Simulation summary

DFT (r2SCAN) run on VO2 (P21/c), (110) surface finished: surface energy = 0.7 J/m²
DFT (r2SCAN) run on tetragonal In8Sc2O11 (No. 87) finished: volume = 18 Å³ per atom
DFT (r2SCAN) run on hexagonal Ni2SrGe (No. 194) finished: formation energy = -0.4 eV per atom
DFT (r2SCAN) run on monoclinic Pt6Si5 (001) surface (No. 11) finished: surface energy = 1.6 J/m²
hybrid DFT (HSE06) run on tetragonal Al2Os3Ge2Si (No. 118) finished: calculated least direct gap = 1.31 eV, density = 11.50 g/cm³, energy above competing phases = 22 meV/atom
DFT (r2SCAN) run on cubic SnCuMg (No. 216) finished: phonon-limited resistivity at 300 K along the best direction in r2SCAN = 5.81 μΩ cm, ratio of the highest to the lowest resistivity by direction in r2SCAN = 1.00, phonon-limited resistivity at 77 K by Ziman's formula in r2SCAN = 0.91 μΩ cm, rise of the phonon-limited resistivity with temperature at 300 K in r2SCAN = 0.362 % per K, Drude lifetime of the electrons at 300 K = 16.6 fs, plasma energy in r2SCAN = 7.12 eV
r²SCANh run on Ni5MnTi2O12 (P1) (remark: the magnetic order is undecided) finished: largest atomic moment = 2.52 μB, magnetisation = 0.00 T, lead of parallel spins over the best other order = -30 meV per magnetic atom
Meep, on PBEsol run on rhombohedral TaHfC2 (No. 166), gap: HSE06 finished: mask's difference in best focus between two pitches = 5.7 nm, contrast of the mask's dense lines = 96.2 %
phonons at Γ and the response to a field (r²SCAN+rVV10) run on MgHgTe2 (R3m) finished: static permittivity, as AMSET was given it = 13.3, polar phonon's effective energy = 15 meV
DFT (r2SCAN) run on tetragonal Tc2ReSi (001) surface (No. 123) finished: work function = 4.8 eV
DFT (r2SCAN) run on GeO2 (Pbcn) finished: shear modulus = 153 GPa, Young's modulus = 381 GPa; vs measured: GeO2 (amorphous): Young's modulus = 43 GPa; GeO2 (rutile, P42/mnm): shear modulus = 150.9 GPa (293 K, Hill average of single-crystal elastic constants, ultrasonic pulse)
r²SCAN+DMFT at 600 K run on tetragonal V2IrO6 (No. 136), double counting: following, bands: r2scan, kelvin: 600 finished: resistivity's change with a tenth of the assumed scattering rate = 32 %, paramagnet's electronic thermal conductivity at 600 K by DMFT = 2.5 W/(m K)
r²SCAN with the gap of HSE06, with independent particles run on tetragonal GaCuSi2P4 (No. 82) finished: highest principal refractive index at 1550 nm = 3.29
DFT (r2SCAN) run on cubic IrNb6Li (201) surface (No. 200) finished: surface energy = 2.5 J/m²
Boltzmann equation in PET-OMat, on a structure that the potential relaxed and DFT didn't run on monoclinic CrF2 (No. 14), temperature: 300 (remark: without scattering by spins) finished: mean lattice thermal conductivity at 300 K by the Boltzmann equation in a learned potential = 5.52 W/(m K), lattice thermal conductivity in its best direction at 300 K by the Boltzmann equation in a learned potential = 8.89 W/(m K), lattice thermal conductivity in its worst direction at 300 K by the Boltzmann equation in a learned potential = 2.73 W/(m K), ratio of the best direction's lattice thermal conductivity to the worst's at 300 K by the Boltzmann equation in a learned potential = 3.26, mean lattice thermal conductivity with one isotope of each element at 300 K by the Boltzmann equation in a learned potential = 5.52 W/(m K), lattice thermal conductivity along a at 300 K by the Boltzmann equation in a learned potential = 6.19 W/(m K)
DFT (r2SCAN) run on monoclinic AgCs2 (10-4) surface (No. 11) finished: work function = 2.0 eV
DFT (r2SCAN) run on orthorhombic AlGd2SbO7 (No. 74) finished: density = 7.24 g/cm³, energy above competing phases = 10 meV/atom, cohesive energy = 6.12 eV/atom
Boltzmann equation in r²SCAN run on monoclinic LaYB2O6 (No. 14), temperature: 300 finished: mean lattice thermal conductivity at 300 K by the Boltzmann equation in r2SCAN = 1.70 W/(m K), ratio of the best direction's lattice thermal conductivity to the worst's at 300 K by the Boltzmann equation in r2SCAN = 1.21, mean width of the phonons, as a share of their frequency, in r2SCAN at 300 K = 3.4 %, share of the lattice thermal conductivity that is tunnelling between modes at 300 K by the Boltzmann equation in r2SCAN = 29.88 %
Boltzmann equation in r²SCAN run on hexagonal KI (No. 194), temperature: 300 finished: mean width of the phonons, as a share of their frequency, in r2SCAN at 300 K = 6.1 %
r²SCAN+U with independent particles and r²SCAN+U's gap, where absorption reaches 1 per μm run on TiVO3 (R-3) (remark: by direct transitions alone, 0.20 eV above the indirect gap) finished: photon energy at which absorption reaches 1 per μm = 1.24 eV
DFT (r2SCAN) run on cubic CdHgCs2F6 (No. 225), gap: HSE06, wavelength: 589, thickness: 500 finished: calculated Kane energy of the transition across the least direct gap = 0.00 eV
Boltzmann equation in PET-OMat, on a structure that the potential relaxed and DFT didn't run on cubic FeMg3O4 (No. 221), temperature: 300, grain: 20 finished: share of the lattice thermal conductivity that is tunnelling between modes at 300 K by the Boltzmann equation in a learned potential = 4.27 %, share of the heat-carrying phonons' scattering that is by four-phonon collisions at 300 K by the Boltzmann equation in a learned potential = 7.9 %, free path beyond which half of the heat is carried at 300 K by the Boltzmann equation in a learned potential = 45.5 nm, lattice thermal conductivity along a at 300 K by the Boltzmann equation in a learned potential = 17.83 W/(m K), lattice thermal conductivity along b at 300 K by the Boltzmann equation in a learned potential = 17.83 W/(m K), lattice thermal conductivity along c at 300 K by the Boltzmann equation in a learned potential = 17.83 W/(m K)
DFT (r2SCAN) run on trigonal BeMgBN (No. 164) finished: volume = 8 Å³ per atom
DFT (r2SCAN) run on rhombohedral Rh8La3Ca (No. 160) finished: volume = 18 Å³ per atom
anisotropic Eliashberg theory in r²SCAN run on monoclinic CdPt5Ba4 (No. 12) finished: superconducting temperature by anisotropic Eliashberg theory in r2SCAN = 0.0 K
hybrid DFT (HSE06) run on YCrS3 (Pnma) finished: calculated least direct gap = 1.34 eV, calculated band gap with spin-orbit coupling = 1.33 eV
DFT (r2SCAN) run on rhombohedral Sc2AsS (No. 166), spin-orbit: if heavy finished: logarithmic mean energy of the phonons that couple = 23.5 meV, product of λ and the phonons' mean square energy in r2SCAN, with any correction for spin-orbit coupling = 208 meV²
DFT (r2SCAN) run on trigonal CdMg2O3 (No. 164) finished: lattice thermal conductivity along a at 300 K by the Boltzmann equation in r2SCAN = 11.67 W/(m K), lattice thermal conductivity along b at 300 K by the Boltzmann equation in r2SCAN = 11.67 W/(m K), lattice thermal conductivity along c at 300 K by the Boltzmann equation in r2SCAN = 8.01 W/(m K), free path beyond which half of the heat is carried at 300 K by the Boltzmann equation in r2SCAN = 14.9 nm, mean lattice thermal conductivity with one isotope of each element at 300 K by the Boltzmann equation in r2SCAN = 10.80 W/(m K), share of the heat-carrying phonons' scattering that is by four-phonon collisions at 300 K by the Boltzmann equation in r2SCAN = 7.1 %
DFT (r2SCAN) run on monoclinic Sr5BaO6 (No. 12) finished: volume = 18 Å³ per atom
DFT (r2SCAN) run on tetragonal Ni4CoSi10 (No. 87) finished: shear modulus = 82 GPa, Young's modulus = 213 GPa
DFT (r2SCAN) run on monoclinic FeTl3S4 (110) surface (No. 5) (remark: may be polar) finished: surface energy = 0.2 J/m²
r²SCAN+rVV10 run on zinc-blende GaSb (F-43m), (110) surface finished: ionization energy = 4.7 eV; vs measured: ionisation energy = 4.76 eV (single crystal, (110) face, photoelectric threshold)